Calculated properties

Within harmonic transition-state theory on rev-vdW-DF2, the elementary step Mo((CH3)3CN)2(N(CH3)2)2(ads) → Mo((CH3)3CN)(N(CH3)2)2(ads) + (CH3)3CN(ads) on CH3-precovered Mo(321) (5.4 CH3 nm⁻²) (supercell area of 1.67 nm²) (remark: this method missed its lab check on clean surfaces' barriers; the layer rearranges into a higher form than its reference, and a lower one may exist; an adsorbed state may be short-lived; the barrier may be far too high, as the path may not begin at the reactant's lowest pose; the search may have missed a lower arrangement of the layer; no saddle was found on the path; may be too fast, as any rise to the separated fragments isn't counted) is found to have a 200 °C forward rate constant, log10(k/s⁻¹) of 5.4, a 300 °C forward rate constant, log10(k/s⁻¹) of 6.6 and a 400 °C forward rate constant, log10(k/s⁻¹) of 7.4.
the elementary step IrO(CH2CHCHCH2)* + * → Ir(CH2CHCHCH2)* + O* on Ir(211) was studied in harmonic transition-state theory on RPBE//rev-vdW-DF2, where its 200 °C forward rate constant, log10(k/s⁻¹) equals 8.3, its 300 °C forward rate constant, log10(k/s⁻¹) equals 9.2, its 400 °C forward rate constant, log10(k/s⁻¹) equals 9.8 and its 300 °C reverse rate constant per site at unit coverages, log10(k/s⁻¹) equals 2.2.